First-principles data

r²SCAN on r²SCAN+rVV10 geometries gives a surface Ir atom (bonded to H and 9 Ir, and to P of the adsorbate; 0.2 Å above the adsorbate-free surface's top heavy atom) beside reacted PH3 (split into PH2 (on Ir) and H (on Ir)) on bare Ir(111) (coverage 0.98 per nm²) (remark: other products may be lower) a net Bader charge of the iridium atom in the ground state of -0.10 e and a Bader atomic charge q(Ir) in the core-hole final state, hole charge counted of -0.24 e.